{"compound": "rhombohedral ordered In₀.₇₅Ga₀.₂₅Te₀.₂₅Se₀.₇₅", "space_group": "R3m", "system": "-2.4% uniaxial strain along [11-20], other dimensions held", "method": "rev-vdW-DF2", "strain energy per atom [meV/atom]": 3.605, "longitudinal stress in uniaxial tension (+) or compression (−) [GPa]": -1.562}
{"compound": "monoclinic ordered MoTe₁.₇₅Se₀.₂₅", "space_group": "Cm", "system": "-1.2% biaxial strain in the (100) plane", "method": "rev-vdW-DF2", "strain energy per atom [meV/atom]": 3.718, "half-trace of the in-plane stress tensor (compression negative) [GPa]": -1.959}
{"compound": "trigonal ordered Ti₀.₂₅Zr₀.₇₅SSe", "space_group": "P3m1", "system": "-0.5% uniaxial strain along [1-100]", "method": "rev-vdW-DF2", "strain energy per atom [meV/atom]": 0.238, "longitudinal stress in uniaxial tension (+) or compression (−) [GPa]": -0.575}
{"compound": "Pt3Ag5", "space_group": "Cmmm", "system": "+2.25% shear strain between [100] and [010]", "method": "EAM (force field)", "strain energy per atom [meV/atom]": 1.270, "stress in shear [GPa]": 1.163}
{"compound": "LiLuCl4", "space_group": "I41/a", "system": "-1.2% biaxial strain in the (100) plane", "method": "r2SCAN", "strain energy per atom [meV/atom]": 2.247, "half-trace of the in-plane stress tensor (compression negative) [GPa]": -0.793}
{"compound": "TiGeSe", "space_group": "P4/nmm", "system": "-0.5% uniaxial strain along [100]", "method": "CHGNet 0.3.0 (machine-learned potential)", "strain energy per atom [meV/atom]": 0.103, "longitudinal stress in uniaxial tension (+) or compression (−) [GPa]": -0.412}
{"compound": "rhombohedral MoCo₃Si₄", "space_group": "R3", "system": "-0.5% biaxial strain in the (0001) plane", "method": "PET-OMat-S (machine-learned potential)", "strain energy per atom [meV/atom]": 0.567, "half-trace of the in-plane stress tensor (compression negative) [GPa]": -1.496}
{"compound": "monoclinic Ba₂Si₃O₈", "space_group": "P2₁", "system": "-0.75% biaxial strain in the (001) plane", "method": "r2SCAN", "strain energy per atom [meV/atom]": 0.592, "half-trace of the in-plane stress tensor (compression negative) [GPa]": -0.809}
{"compound": "hexagonal Ca₂PdCuP₂", "space_group": "P6̄m2", "system": "+2% biaxial strain in the (0001) plane", "method": "PET-OMAD-S (machine-learned potential)", "strain energy per atom [meV/atom]": 9.949, "half-trace of the in-plane stress tensor (compression negative) [GPa]": 4.087}
{"compound": "AgSbSe", "space_group": "Pnma", "system": "+0.8% uniaxial strain along [001]", "method": "SG4", "strain energy per atom [meV/atom]": 0.131, "longitudinal stress in uniaxial tension (+) or compression (−) [GPa]": 0.183}
{"compound": "monoclinic Ba₂LaTaO₆", "space_group": "P2₁/c", "system": "+2.4% biaxial strain in the (010) plane", "method": "r2SCAN", "strain energy per atom [meV/atom]": 12.05, "half-trace of the in-plane stress tensor (compression negative) [GPa]": 4.937}
{"compound": "cubic Sc₅AgS₈", "space_group": "F4̄3m", "system": "-1% biaxial strain in the (111) plane", "method": "SevenNet-l3i5 (machine-learned potential)", "strain energy per atom [meV/atom]": 1.465, "half-trace of the in-plane stress tensor (compression negative) [GPa]": -1.065}
{"compound": "rhombohedral ordered MgS₀.₂Se₀.₂Te₀.₆", "space_group": "R3m", "system": "+2.4% uniaxial strain along [1-100]", "method": "MACE-MPA-0+D3(BJ) (machine-learned potential)", "strain energy per atom [meV/atom]": 2.260, "longitudinal stress in uniaxial tension (+) or compression (−) [GPa]": 1.044}
{"compound": "Al6C3N2", "space_group": "R-3m", "system": "-0.5% uniaxial strain along [1-100]", "method": "GAM", "strain energy per atom [meV/atom]": 0.229, "longitudinal stress in uniaxial tension (+) or compression (−) [GPa]": -1.272}
{"compound": "Ta4AuC2As", "space_group": "P-6m2", "system": "-0.8% biaxial strain in the (0001) plane", "method": "r2SCAN", "strain energy per atom [meV/atom]": 2.326, "half-trace of the in-plane stress tensor (compression negative) [GPa]": -2.951}
{"compound": "triclinic C₁₀H₁₀Cl₂CdN₆O₂", "space_group": "P1̄", "system": "-1.2% biaxial strain in the (001) plane", "method": "rVV10", "strain energy per atom [meV/atom]": 0.335, "half-trace of the in-plane stress tensor (compression negative) [GPa]": -0.440}